Calculated properties

Formula; Space group; System; Theory; Result
tetragonal Mg3CrPt12; P4/mmm; Zn_Mg defect (site 1 of 2), 1/6 substitution; DFT (r2SCAN); "a 3.913 Å; c-axis lattice parameter 15.69 Å; average distance from the dopant site to its 12 nearest neighbors 2.759 Å; ΔV_atom/V_atom -0.285 %"
cubic rubidium hexachlorotechnetate; Fm-3m; Br_Cl defect, 1/24 substitution; DFT (r2SCAN); "a 9.935 Å; mean shortest interatomic distance from the doping site 2.483 Å; ΔV_atom/V_atom 0.819 %"
SrSnO3; Imma; S substituting for O (3-fold site), 16.7% S; hybrid DFT (HSE06); "a 5.729 Å; b lattice parameter 8.910 Å; c-axis lattice parameter 5.806 Å; average distance from the dopant site to its 2 nearest neighbors 2.479 Å; ΔV_atom/V_atom 12.28 %"
orthorhombic Y4Zn3Al; Pmmm; Ca_Y defect (next to 2 Al and 6 Zn), 1/16 substitution; DFT (r2SCAN); "a 3.573 Å; b lattice parameter 5.071 Å; c-axis lattice parameter 10.14 Å; average distance from the dopant site to its 8 nearest neighbors 3.174 Å; ΔV_atom/V_atom 0.333 %"
orthorhombic Y6PdCu5; Cmmm; Pt_Cu defect (site 2 of 3), 1/15 substitution; DFT (r2SCAN); "a 4.910 Å; b lattice parameter 14.74 Å; c-axis lattice parameter 6.935 Å; average distance from the dopant site to its 14 nearest neighbors 3.215 Å; ΔV_atom/V_atom 0.083 %"
monoclinic NbW3CN3; Cm; Mo_W defect (next to 1 C and 5 N), 1/9 substitution; DFT (r2SCAN); "a 5.694 Å; b lattice parameter 5.801 Å; c-axis lattice parameter 5.773 Å; average distance from the dopant site to its 6 nearest neighbors 2.222 Å; ΔV_atom/V_atom -0.043 %"
CoPd; P3m1; Zn substituting for Co (site 1 of 6), 5.56% Zn; DFT (r2SCAN); "a 2.668 Å; c-axis lattice parameter 25.57 Å; average distance from the dopant site to its 12 nearest neighbors 2.620 Å; ΔV_atom/V_atom 0.561 %"
tetragonal Hf2ZrTiN4; P4/mmm; O_N defect (next to 4 Hf and 2 Zr), 1/16 substitution; DFT (r2SCAN); "a 4.487 Å; c-axis lattice parameter 4.484 Å; average distance from the dopant site to its 6 nearest neighbors 2.309 Å; ΔV_atom/V_atom 0.044 %"
tetragonal NaGaGeO4; I-4; Sn_Ga defect, 1/5 substitution; DFT (r2SCAN); "a 5.061 Å; c-axis lattice parameter 8.004 Å; average distance from the dopant site to its 4 nearest neighbors 2.064 Å; ΔV_atom/V_atom 2.916 %"
beta-bismuth orthotantalate; -; As_Ta defect (site 2 of 2), 12.5% As doping; hybrid DFT (HSE06); "a 5.579 Å; b lattice parameter 7.661 Å; c-axis lattice parameter 7.720 Å; average distance from the dopant site to its 6 nearest neighbors 1.848 Å; ΔV_atom/V_atom -2.200 %"
tetragonal Au5Cu4Al; P4/mmm; Hg_Au defect (next to 2 Au and 8 Cu), 1/20 substitution; DFT (r2SCAN); "a 3.200 Å; c-axis lattice parameter 14.51 Å; average distance from the dopant site to its 10 nearest neighbors 2.752 Å; ΔV_atom/V_atom 0.486 %"
Pt4S2Se3Te3; -; atomically thin sheet; r2SCAN+D3(BJ); "a 3.770 Å; b lattice parameter 6.514 Å; vertical distance between the top and bottom atoms 8.211 Å"